Calculated properties

With DFT-r2SCAN, we obtain for HfZrFe$_4$ in F-43m a real part of the dielectric function at 633 nm of 0.47 and an imaginary permittivity ε″ at 633 nm of 31.

With DFT-r2SCAN, we obtain for Ba$_2$CuAu$_3$As$_4$ in P-4m2 a real part of the dielectric function at 633 nm of 5.6 and an imaginary permittivity ε″ at 633 nm of 12.

With DFT-r2SCAN, we obtain for Sc$_3$RhPt$_2$ in Cmmm a real part of the dielectric function at 633 nm of -7.1 and an imaginary permittivity ε″ at 633 nm of 7.9.

With DFT-r2SCAN, we obtain for LiPt2 in Fd-3m a real part of the dielectric function at 633 nm of -21 and an imaginary permittivity ε″ at 633 nm of 28.